Ag_6/β-Si3N4(10-10), NH2 density 4.5 nm⁻², NH density 4.5 nm⁻², lowest total energy among the structures sampled, no cluster-surface reaction; PBEsol (remark: the same calculation in r2SCAN+rVV10 missed its lab check; may include a change of the surface itself); binding energy per atom against isolated adatoms (positive if bound) 1.38 eV; energy to detach one atom as an isolated adatom 1.80 eV; energy per atom relative to the bulk metal 1.17 eV; binding energy per atom against free atoms (positive if bound) 1.92 eV; energy to split into adsorbed clusters of 4 and 2 atoms 0.37 eV; energy to split into adsorbed clusters of 3 and 3 atoms 1.22 eV
rutile GeO2 [P42/mnm], Al on Ge's site next to Ga on Ge's site, charge 0, spin 1, about Cs symmetry, nucleus: O with 2 Ge at 1.97 to 2.01 Å and 1 Ga at 2.06 Å, 3.0 Å from the atom with the most spin; HSE06; isotropic ¹⁷O hyperfine coupling a -27.3 MHz; axial ¹⁷O hyperfine coupling b (A∥ = a + 2b) -62.8 MHz; quadrupole coupling eQVzz/h of ¹⁷O -11.6 MHz; field-gradient asymmetry η 0.36; net spin on the atom (in its Voronoi cell) 0.825 electrons; net s spin on the atom (in its PAW sphere) 0.013 electrons
the aqueous conversion of [Zr(C6H5O7)(OH)2(H2O)2]⁻ (capped octahedral, singlet, ligand bound by 1 alcohol O and 2 carboxyl O, protonated at carboxyl O) to [Zr(C6H5O7)(OH)2(H2O)]⁻ (octahedral, singlet, ligand bound by 1 alcohol OH and 2 carboxyl O, protonated at coordinated alcohol O), balanced by liquid water; ligand, in any protonation state: citrate; PBE0-D3(BJ)/SMD//B3LYP-D4 with no outer waters (remark: not checked against measurements); standard Gibbs energy change at 25 °C -10.2 kJ/mol
tungstenite (WS2) [P63/mmc, #194], N_S defect, total magnetization (μB): 1 for q = 0, 0 for q = -1; HISS (remark: such values missed their lab check); relaxation energy (charge 0, from the geometry of charge -1) 0.02 eV; Huang Rhys factor (charge 0, from the geometry of charge -1) 0.95; effective phonon energy (charge 0, along the 0/-1 configuration coordinate) 23 meV; relaxation energy (charge -1, from the geometry of charge 0) 0.02 eV; Huang Rhys factor (charge -1, from the geometry of charge 0) 1.0; effective phonon energy (charge -1, along the 0/-1 configuration coordinate) 23 meV
intermediate of the gas-phase silylation Pt(CH3)2(cod) + Si2Cl6 → Pt(SiCl3)(CH3)(cod) + SiCl3CH3, singlet, whose only reacting bonds are the old Pt-C and the new Pt-Si; cod: 1,5-cyclooctadiene; ωB97X-D3(BJ); Pt-C distance (bond that the reaction breaks) 2.10 Å; Pt-C Mayer bond order (bond that the reaction breaks) 1.13; Si-Si distance (bond that the reaction breaks) 3.32 Å; Si-Si Mayer bond order (bond that the reaction breaks) 0.08; Pt-Si distance (bond that the reaction forms) 2.30 Å; Pt-Si Mayer bond order (bond that the reaction forms) 0.85
amorphous oxide with a metal composition of In:Ga:Zn = 1:1:2, O atom (neighbours Ga at 1.93 Å (which has 3 O), Zn at 1.96 Å (4 O), In at 2.13 Å (5 O), Zn at 2.25 Å (5 O); 3.06 Å from the defect) at an O vacancy (charge 0; the missing O was bonded to 2 Ga and 1 Zn; nearest metals Ga at 1.5 Å, Ga at 1.7 Å, Zn at 2.0 Å, Zn at 3.5 Å and Ga at 3.6 Å); LAK on r2SCAN geometries (remark: such values missed their lab check; a learned potential made the glass); quadrupole coupling C_Q of ¹⁷O 2.48 MHz; field-gradient asymmetry η 0.33
hexagonal La2O3, O_i defect, spin state with total moment 0 μB for defect charge 0 and 1 μB for defect charge -1, metastable form of the defect at charge 0; r2SCAN (remark: one charge is never the lowest (negative U); one vibration describes it poorly; such values missed their lab check); effective phonon energy (charge 0, along the 0/-1 configuration coordinate) 55 meV; effective phonon energy (charge -1, along the 0/-1 configuration coordinate) 18 meV
Al2SiO5/GaN(0001) interface with a nearby nitrogen vacancy, 1.5-Å depth in GaN relative to interface 1, (0001) (Ga-polar) GaN face adjoining Al2SiO5, bonded to 4 Ga atoms; HSE06 (remark: one site in one model; one charge is only metastable; the defect moves or rebonds away from this site; this method missed its lab check); transition level above valence band of GaN (+1/0) 3.44 eV; transition level below conduction band of GaN (+1/0) -0.23 eV; transition level above valence band of amorphous Al2SiO5 (+1/0) 4.22 eV; transition level below conduction band of amorphous Al2SiO5 (+1/0) 1.49 eV
fully passivated Si(100)-2×1 with one NH2 on each dimer atom along one side of the row and one H on each along the other, band of the rock of NH2 bonded to Si (3 modes per cell) at the reacting site after the step N-H* + MoO2Cl2 → N-MoO2Cl* + HCl, simulation cell of 1.2 nm²; r2SCAN+rVV10 (remark: the product may have lower forms); harmonic wavenumber of the band's lowest mode 834 cm-1; harmonic wavenumber of the band's highest mode 872 cm-1; harmonic wavenumber (as seen by a field normal to the surface) 841 cm-1; harmonic wavenumber (as seen by a field parallel to the surface) 848 cm-1
adsorbate-free wurtzite-type ZnO(10-10), In atom (in C2H6In; bonded to 2 C, and to 2 O of the surface) of the adsorbed product of the step InMe3 → InMe2* + Me*, adsorbed at a surface density of 0.75 × 10¹⁴ per cm²; r2SCAN ΔSCF on r2SCAN+rVV10 geometries (remark: not checked against measurements; the product may have lower forms); core-level In 3d5/2 binding-energy shift (relative to In bonded to 3 C in gaseous InMe3) -0.53 eV; initial-state part of the In 3d5/2 shift (relative to In bonded to 3 C in gaseous InMe3) 0.77 eV; final-state (screening) part of the In 3d5/2 shift (relative to In bonded to 3 C in gaseous InMe3) -1.30 eV
N2H4* → NH2NH* + H* on Rh(211) at a MeCp precoverage of 1.7 nm⁻², A = 1.78 nm²; rev-vdW-DF2 (remark: this method missed its lab check on clean surfaces' barriers; the layer has a lower arrangement that the search missed); activation barrier from the adsorbed reactant 0.67 eV; reverse activation barrier from the separately adsorbed products 1.11 eV
a-In-Ga-O (cation ratio In:Ga = 1:5), O atom (of a hydroxyl; neighbours Ga at 2.10 Å (which has 6 O), In at 2.13 Å (6 O), In at 2.33 Å (5 O); H at 0.980 Å; 0.98 Å from the defect) at interstitial H (charge +1; as a hydroxyl; nearest metals Ga at 2.3 Å, In at 2.4 Å, Ga at 2.5 Å, In at 2.7 Å and Ga at 2.8 Å); r2SCAN (remark: such values missed their lab check; a learned potential made the glass); quadrupole coupling C_Q of ¹⁷O 5.17 MHz; field-gradient asymmetry η 0.72
Si0.5Ge0.5(100) with OH on the Si atom and H on the Ge atom of every dimer, alternating sides along the row, band of the bend of OH bonded to Si (mixed with the Si-O stretch of OH bonded to Si; motion of the slab's own bonds; 2 modes per cell) at the reacting site after the step O-H* + SiMe3(NMe2) → O-SiMe3* + HNMe2, simulation cell of 1.2 nm²; PBEsol (remark: not checked against measurements; one random arrangement of the alloy; the product may have lower forms; rough, from few k-points); infrared intensity (per cell, summed over both in-plane directions) 120 km/mol
reaction Ru(CH3)Cp(CO)2* → Ru(CH2)Cp(CO)2* + H* on Ru(0001) precovered with 10.1 O per nm², A = 1.59 nm²; harmonic transition-state theory on rev-vdW-DF2 (remark: this method missed its lab check on clean surfaces' barriers; any barrier to entering the layer is left out; may be too fast, as any rise to the separated fragments isn't counted); log10 of the reaction probability per collision from the gas (300 °C, if the layer doesn't block it) -6.7
the reaction Si3H8* → SiH3SiHSiH3* + H* on Si-terminated C54-TiSi2(111) precovered with 3.9 (Cp) per nm², 1.82 nm² cell; harmonic transition-state theory on r2SCAN+rVV10//rev-vdW-DF2 (remark: the same calculation in rev-vdW-DF2 missed its lab check on clean surfaces' barriers; it may split as it lands; the layer has a lower arrangement that the search missed; the surface itself rearranges; the layer rearranges into a higher form than its reference, and a lower one may exist; the barrier may be too low, as DFT didn't follow the whole path); log10 of the forward rate constant in s⁻¹ (200 °C) -11.3; log10 of the forward rate constant in s⁻¹ (300 °C) -7.4; log10 of the forward rate constant in s⁻¹ (400 °C) -4.6
a-In-Zn-O (cation ratio In:Zn = 5:1), O atom (bonded to 3 In and 1 Zn at 1.92 to 2.44 Å), non-defective cell, melt-quench realization 7; LAK on r2SCAN geometries (remark: such values missed their lab check; a learned potential made the glass); quadrupole coupling C_Q of ¹⁷O 2.68 MHz